Calculated properties

According to transition-state theory on rev-vdW-DF2//r²SCAN+rVV10 (no better than guessing on published processes), the initial uptake of MoO2Cl2 after the inhibitor (dimethylamino)trimethylsilane (100 Pa; a layer with a one-molecule gap in each cell wherever it stays) on WO3 (amorphous, OH: 4.1 nm⁻², W native oxide model) vs HfO2 (amorphous, OH: 6.7 nm⁻²) (under 10 Pa of precursor) (remark: this method missed its lab check on sticking probabilities; first steps on ideal surfaces, not a film's selectivity; one patch of a glass that a learned potential made; this approach missed its lab check on selectivity; uptake on oxidised W may be too low) has a decades of uptake selectivity, oxidised W over HfO2, at 250 °C of -12.0.